- CaMgSbH (P4/nmm): LDA+SOC compression modulus 46 GPa
- intermetallic TaPtAl (Imma): GGA-PBEsol compression modulus 228 GPa
- cadmium hafnium nitride (CdHfN<sub>2</sub>) (P3m1): HISS compression modulus 194 GPa
- CeZn2GaAl (Imm2): r²SCAN compression modulus 80 GPa
- copper telluride (Cu<sub>3</sub>Te<sub>2</sub>) (P-3m1): GGA-PBEsol compression modulus 83 GPa
- Hf<sub>3</sub>C<sub>2</sub>F (P-3m1): SevenNet-0 (machine-learned potential) compression modulus 218 GPa
- intermetallic NbRuAl (Cmcm): MACE-MPA-0 (machine-learned potential) compression modulus 171 GPa
- TlCuHfSe3 (Cmcm): PET-OMAD-S (machine-learned potential) compression modulus 45 GPa
- Na<sub>2</sub>MgGeTe<sub>4</sub> (I-42m): PET-OMAD-S (machine-learned potential) compression modulus 22 GPa
- barium silver telluride (BaAg<sub>2</sub>Te<sub>2</sub>) (I4/mmm): PET-OMAD-S (machine-learned potential) compression modulus 45 GPa
- thallium yttrium telluride (TlYTe<sub>2</sub>) (R3m): vdW-DF3-opt1 compression modulus 36 GPa
- Ge<sub>4</sub>RuP<sub>4</sub> (P1): PET-MAD-S 1.6 (machine-learned potential) compression modulus 97 GPa
- calcium tungsten fluoride (CaWF<sub>6</sub>) (P312): PET-MAD-S 1.6 (machine-learned potential) compression modulus 33 GPa
- lithium zirconium iodide (Li<sub>2</sub>ZrI<sub>6</sub>) (R-3): LDA compression modulus 20 GPa
- lanthanum bismuth gallium oxide (LaBiGa<sub>2</sub>O<sub>6</sub>) (R3): CAM-B3LYP+SOC compression modulus 145 GPa
- barium tin titanium oxide (Ba<sub>3</sub>SnTi<sub>2</sub>O<sub>9</sub>) (P-3m1): rigid-ion Morse (force field) compression modulus 160 GPa
- intermetallic Pd<sub>2</sub>CuAl<sub>4</sub> (P4/mmm): PET-MAD-S 1.6 (machine-learned potential) compression modulus 125 GPa
- barium palladium zinc silicide (BaPdZn<sub>2</sub>Si) (I4mm): GGA-PBEsol compression modulus 74 GPa
- In<sub>2</sub>Al<sub>4</sub>N<sub>5</sub>P (P3m1): GGA-PBEsol compression modulus 145 GPa
- rubidium lithium iodide (Rb<sub>4</sub>LiI<sub>5</sub>) (R-3m): MACE-MPA-0 (machine-learned potential) compression modulus 13 GPa
- Ca3Cd6BiSb2 (C2/m): r²SCAN compression modulus 45 GPa
- intermetallic Ti<sub>4</sub>PtAg (P4/mmm): GGA-PBEsol compression modulus 145 GPa
- intermetallic La<sub>2</sub>PtPb<sub>3</sub> (Imm2): PET-OMAD-S (machine-learned potential) compression modulus 47 GPa
- SrGeSn<sub>2</sub>O<sub>6</sub> (Imm2): SevenNet-0+D3(BJ) (machine-learned potential) compression modulus 120 GPa
- intermetallic Ru<sub>2</sub>PtNi (Cmmm): GGA-PBEsol compression modulus 300 GPa
- barium strontium fluoride (BaSrF<sub>4</sub>) (P4/mmm), 1 + 1 superlattice: GGA-PBEsol compression modulus 67 GPa
- ZnHg3SeTe3 (R3m): GGA-PBEsol compression modulus 45 GPa
- Ba3SSe2 (Immm): GGA-PBEsol compression modulus 42 GPa
- Mg<sub>2</sub>Hg<sub>2</sub>S<sub>2</sub>SeTe (Cm): MACE-MPA-0 (machine-learned potential) compression modulus 41 GPa
- Cs<sub>2</sub>PbZn<sub>2</sub>Se<sub>3</sub>S (Cm): GGA-PBEsol compression modulus 27 GPa
- MgGa<sub>2</sub>GeN<sub>4</sub> (Pmm2): HISS compression modulus 189 GPa
- zirconium titanium copper silicide (ZrTiCu<sub>2</sub>Si<sub>4</sub>) (P4mm): PET-OMAD-S (machine-learned potential) compression modulus 130 GPa